Simulation summary

trigonal NiTeSe (P3m1), neutral Te vacancy, 27-atom cell, from the pure elements
functional: rev-vdW-DF2
formation energy: 1.4 eV